Ag2CoF6 (space group P42/mnm) / r²SCAN+U / volume per atom: 13.9 Å3/atom
rhombohedral Ga₃O₃(PO₄) (space group No. 160), Cl dopant on an O site (Cl_O), on the 9b lattice site at 0.21, 0.79, 0.77 / hybrid DFT (HSE06) / donor level (1+/0) above E_v: 5.37 eV / donor level (1+/0) below E_c: 0.06 eV
Cu2CdGeTe4 (space group I-42m), Cu on Cd's site / hybrid DFT (HSE06) / acceptor level (0/1-) above E_v: 0.04 eV / acceptor level (0/1-) below E_c: 0.65 eV
anti-Ruddlesden–Popper Ca₄As₂O(1 0 1) slab (space group No. 139), terminated by half a layer of CaO, with Ca beneath, from the bulk band edges / DFT (r2SCAN) / ionisation energy: 2.80 eV